Computed values

At the CCSD(T)//ωB97X-D3(BJ) level, the gas-phase dissociation Ni(CO)2(CNMe) → Ni(CO)(CNMe) + CO (CNMe: methyl isocyanide) (remark: not checked against measurements; some of this molecule's thresholds have a large triples correction) shows a BDE at 0 K of 1.36 eV.
According to ωB97M-V//ωB97X-D3(BJ), the gas-phase dissociation YH(tBu)2 → Y(tBu)2 + H (remark: not checked against measurements) has a BDE at 0 K of 3.18 eV.
At the ωB97M-V//ωB97X-D3(BJ) level, the gas-phase dissociation ScPhCl2 → ScPhCl + Cl (remark: not checked against measurements) shows a BDE at 0 K of 5.23 eV.
According to PBE0-D3(BJ)//ωB97X-D3(BJ), the gas-phase dissociation Ge(MeCp)2 → Ge(MeCp) + MeCp (remark: not checked against measurements) has a BDE at 0 K of 2.67 eV.
According to CCSD(T)//ωB97X-D3(BJ), the gas-phase dissociation SiCl4(NHMe2) → SiCl4 + HNMe2 (remark: not checked against measurements) has a BDE at 0 K of 0.20 eV.
At the CCSD(T)//ωB97X-D3(BJ) level, the gas-phase dissociation HfCp(NMe2) → HfCp + NMe2 (remark: not checked against measurements; spin-contaminated) shows a BDE at 0 K of 3.82 eV.
According to ωB97M-V//ωB97X-D3(BJ), the gas-phase dissociation Pd(NH2)(acac) → Pd(acac) + NH2 (acac: acetylacetonato) (remark: not checked against measurements) has a BDE at 0 K of 2.06 eV.
According to B2GP-PLYP-D3(BJ)//ωB97X-D3(BJ), the gas-phase dissociation Cu(acac)(py) → Cu(py) + acac (acac: acetylacetonato, py: pyridine) (remark: not checked against measurements) has a BDE at 0 K of 4.33 eV.
According to B2GP-PLYP-D3(BJ)//ωB97X-D3(BJ), the gas-phase dissociation BMe2(tBu) → BMe(tBu) + CH3 (remark: not checked against measurements) has a BDE at 0 K of 4.31 eV.
According to B2GP-PLYP-D3(BJ)//ωB97X-D3(BJ), the gas-phase dissociation IrCp(CO)(NCMe) → IrCp(NCMe) + CO (NCMe: acetonitrile) (remark: not checked against measurements) has a BDE at 0 K of 1.86 eV.
According to r²SCAN-D4//ωB97X-D3(BJ), the gas-phase dissociation InMe2(iPr-amd) → InMe(iPr-amd) + CH3 (iPr-amd: N,N'-diisopropylacetamidinato) (remark: not checked against measurements) has a BDE at 0 K of 2.51 eV.
According to B2GP-PLYP-D3(BJ)//ωB97X-D3(BJ), W(CO)5·OC4H8 → W(CO)5 + OC4H8 (gas phase) (thf: tetrahydrofuran) (remark: not checked against measurements) has a BDE at 0 K of 1.44 eV.
At the r²SCAN-D4//ωB97X-D3(BJ) level, the gas-phase dissociation Y(NH2)(NMe2)2 → Y(NH2)(NMe2) + NMe2 (remark: not checked against measurements) shows a BDE at 0 K of 3.33 eV.
According to r²SCAN-D4//ωB97X-D3(BJ), Cr(CO)5(PF3) → Cr(CO)5 + PF3 (gas phase) (remark: not checked against measurements) has a BDE at 0 K of 1.80 eV.
At the r²SCAN-D4//ωB97X-D3(BJ) level, SeCl(NiPr2) → SeCl + NiPr2 (gas phase) (remark: not checked against measurements) shows a BDE at 0 K of 2.18 eV.
At the B2GP-PLYP-D3(BJ)//ωB97X-D3(BJ) level, the gas-phase dissociation PtHMe(cod) → PtH(cod) + CH3 (cod: 1,5-cyclooctadiene) (remark: not checked against measurements) shows a BDE at 0 K of 3.11 eV.